{"compound": "TaMo", "system": "(010) film, about 14 Å thick ({110} on the underlying cubic axes), with W for the outermost Ta", "method": "DFT (r2SCAN)", "work function Φ [eV]": 4.65}